Computed values

Compound  Symmetry  experimental value  Method  Result
Mn2Ga3  P4_132  -  r2SCAN meta-GGA  calculated energy band gap 0.00 eV
Ta2O5  C2  Ta2O5 (phase not stated): refractive index 2.28 (at 400 nm)  r2SCAN with independent particles and HSE06's gap, at long wavelengths  long-wavelength birefringence in the independent-particle approximation 0.266; n(0) (IPA) 2.28